First-principles data

rev-vdW-DF2//r²SCAN+rVV10 run on amorphous Al2O3 surface bearing 7.2 OH groups per nm², reaction O-H* + MoO2Cl2 → O-MoO2Cl* + HCl at a full inhibitor layer of pinacolborane (bound by HBpin + H* → BC6H12O2* + H2; 2.7 per nm²), less one molecule per cell,, A = 1.11 nm² per cell (remark: not checked against measurements; one patch of a glass that a learned potential made; the slab has a lower form) finished: transition-state energy (relative to the separated reactants) = -0.34 eV, activation barrier (from the adsorbed state) = 0.82 eV
r²SCAN+rVV10 run on TiN(111) with θ(O) = 1 at the next N sites and θ(H) = 1/3 on top of the O, reaction O-H* + Ru(cymene)(chd) → O-Ru(chd)(cymene·H)* (Ru(cymene)(chd) = (1,3-cyclohexadiene)(p-cymene)ruthenium), A = 0.93 nm² per cell (remark: this method missed its lab check on barriers; from a constrained structure, not a true saddle) finished: transition-state energy (relative to the separated reactants) = 0.00 eV
HSE06-D3(BJ)//r²SCAN+rVV10 run on a-MoO3 surface (4.1 OH nm⁻²) representing the native oxide of molybdenum, reaction [C4H12NSi]* + Ru(tmm)(CO)3 → [C4H12NSi]Ru(tmm)(CO)2* + CO (Ru(tmm)(CO)3 = tricarbonyl(trimethylenemethane)ruthenium) at a full inhibitor layer of bis(dimethylamino)dimethylsilane (bound by SiMe2(NMe2)2 + H* → SiC4H12N* + C2H7N; 2.0 per nm²), A = 1.46 nm² per cell (remark: not checked against measurements; an unconfirmed saddle; one patch of a glass that a learned potential made) finished: transition-state energy (relative to the separated reactants) = 1.28 eV, activation barrier (from the adsorbed state) = 1.82 eV
RPBE//r²SCAN+rVV10 run on clean Co(0001), reaction Ru(EtCp)(dmpd) → C14H19Ru* + H* (by C-H scission; Ru(EtCp)(dmpd) = (2,4-dimethylpentadienyl)(ethylcyclopentadienyl)ruthenium), A = 0.84 nm² per cell (remark: r2SCAN+rVV10 missed its lab check on barriers; crowded by its periodic images; the saddle may be that of another motion) finished: transition-state energy (relative to the separated reactants) = 2.01 eV
r²SCAN+rVV10 run on clean W(110), reaction HfCpCl3 → Hf(C5H5)Cl2* + Cl* (HfCpCl3 = trichloro(cyclopentadienyl)hafnium) at a full inhibitor layer of aniline (bound by aniline → C6H6N* + ½ H2; 2.7 per nm²), A = 1.48 nm² per cell (remark: not checked against measurements; the top may be a constrained point on the way into the layer) finished: transition-state energy (relative to the separated reactants) = -0.64 eV
HSE06-D3(BJ)//r²SCAN+rVV10 run on amorphous Si3N4 with 4.3 NH2 and 4.3 NH per nm², reaction N-H* + MoCp2H2 → N-MoH(C5H5)2* + H2 (MoCp2H2 = bis(cyclopentadienyl)dihydridomolybdenum) at a full inhibitor layer of acetic acid (bound by AcOH + NH2* → C2H3O2* + NH3; 4.3 per nm²), 1.16 nm² cell (remark: not checked against measurements; a spectator ligand has slipped on or left its metal; an unconfirmed saddle; its edge-sharing tetrahedra may be unusually reactive; one patch of a glass that a learned potential made; the slab has a lower form) finished: transition-state energy (relative to the separated reactants) = 2.52 eV, activation barrier (from the adsorbed state) = 3.43 eV, shift of the transition-state energy by the inhibitor (inhibited less uninhibited surface, each at its best site) = 0.70 eV
rev-vdW-DF2//r²SCAN+rVV10 run on clean Pt(111), reaction Hf(NMe2)4 → C8H23HfN4* + H* (by C-H scission; Hf(NMe2)4 = tetrakis(dimethylamido)hafnium) at a full inhibitor layer of butanal (bound by butanal → C4H7O* + ½ H2; 5.4 per nm²), A = 1.67 nm² per cell (remark: not checked against measurements; an unconfirmed saddle; the inhibitors move aside, over an unknown barrier; the reference layer relaxed to a lower form) finished: transition-state energy (relative to the separated reactants) = 1.41 eV, activation barrier (from the adsorbed state) = 1.94 eV, shift of the transition-state energy by the inhibitor (inhibited less uninhibited surface, each at its best site) = 4.18 eV
r²SCAN+rVV10 run on amorphous HfO2 surface bearing 6.7 OH groups per nm², reaction O-[C2H6ClSi]* + HfCl4 → O-HfCl3* + [C2H6ClSi]Cl at a full inhibitor layer of dichlorodimethylsilane (bound by SiMe2Cl2 + H* → SiC2H6Cl* + HCl; 3.3 per nm²), less one molecule per cell,, A = 1.19 nm² per cell (remark: not checked against measurements; an unconfirmed saddle; one patch of a glass that a learned potential made) finished: transition-state energy (relative to the separated reactants) = 0.71 eV, activation barrier (from the adsorbed state) = 1.93 eV